When a surface Ta atom (bonded to 3 N, and to O of the adsorbate; level with the adsorbate-free surface's top heavy atom; one of 3 alike) beside reacted iPrOH (split into C3H7O (on Ta) and H (on Ta)) on bare θ-TaN(0001), ending in Ta (θ = 1.12 nm⁻²) is calculated with r²SCAN ΔSCF on r²SCAN+rVV10 geometries (remark: its lab check passed, but had no case like this; the surface is metastable, as it has a lower form; its calibration, in a metal, may not carry over; other products may be lower), the Ta 4f7/2 core-level binding energy (CLBE, Fermi-level reference, aligned to one measured peak) is 22.89 eV.
When a Ta atom (in C8H19N2Ta; bonded to 2 N, and to 3 O of the surface) of the adsorbed product of the step O-H* + O-Ta(NtBu)(NEt2)2* → (O)2Ta(NtBu)(NEt2)* + HNEt2 (earlier: Ta(NtBu)(NEt2)3 binds at O-H and loses NEt2 as HNEt2) on amorphous InGaZnO4 with 6.9 OH per nm² (coverage 0.86 per nm²) is calculated with HSE06 ΔSCF on r²SCAN+rVV10 geometries (remark: its lab check passed, but had no case like this; one small patch, and a learned potential made the glass; the surface is metastable, as it has a lower form; its calibration, in a metal, may not carry over; the product may have lower forms; less sure for a transition metal in a compound), the Ta 4f7/2 BE (vs. E_vac of the adsorbate-free surface, one-point calibration to experiment) is 28.71 eV.
We ran r²SCAN ΔSCF on r²SCAN+rVV10 geometries on a surface Ta atom (bonded to 10 Ta, and to 2 C and Hf of the adsorbate; 0.1 Å above the adsorbate-free surface's top heavy atom) beside intact adsorbed HfCp(NMe2)3 on pristine tantalum (110) substrate (θ = 0.81 nm⁻²) (remark: its lab check passed, but had no case like this; partly dissociated, with a bond stretched by over 18%) and found that its Ta 4f7/2 core-level binding energy (CLBE, Fermi-level reference, aligned to one measured peak) is 22.02 eV, its XPS chemical shift of Ta 4f7/2 from the substrate component is 0.45 eV, its Ta 4f7/2 core-level shift excluding final-state screening, relative to the same line of the substrate is 0.45 eV and its final-state relaxation term in BE(Ta 4f7/2) − BE(substrate Ta 4f7/2) is 0.00 eV.
We ran r²SCAN ΔSCF on r²SCAN+rVV10 geometries on a Ta atom (in C12H29N3Ta; bonded to 3 N, and to 3 O of the surface) of the adsorbed product of the step O-H* + Ta(NtBu)(NEt2)3 → O-Ta(NtBu)(NEt2)2* + HNEt2 on hydroxylated monoclinic HfO2(001) surface (7.6 bridging OH/nm²) (θ = 0.95 nm⁻²) (remark: its lab check passed, but had no case like this; its calibration, in a metal, may not carry over; the product may have lower forms; less sure for a transition metal in a compound) and found that its Ta 4f7/2 BE (vs. E_vac of the adsorbate-free surface, one-point calibration to experiment) is 29.31 eV.